First-principles data

an extra Au atom in amorphous ZrB2, relaxed from the largest voids, mean over sites
functional: r2SCAN
remark: a learned potential made the glass
Bader partial charge of gold at rest, not at the saddle point: -1.05 e
Bader volume of Au at rest: 20.2 Å³
magnetic moment of Au at its equilibrium site: 0 μB
equilibrium distance between Au and the closest atom: 2.20 angstrom

IrO2 [P42/mnm], interstitial Au
functional: r2SCAN
Bader charge on Au: 0.66 e
Au site moment, m(Au): 0 μB
relaxation volume: 14.9 Å³
minimum Au-O distance: 2.00 angstrom
minimum Au-Ir distance: 2.46 angstrom